Calculated properties

With r2SCAN with semicore states, we obtain for an O atom (bonded to 2 In and 1 Ga at 1.86 to 2.26 Å) in amorphous InGaZnO4 generated with a cooling rate of 270 K/ps (quenched sample no. 5, free of defects) (remark: such values missed their lab check; a learned potential made the glass) a ¹⁷O quadrupole coupling C_Q (eQV_zz/h) of 5.24 MHz.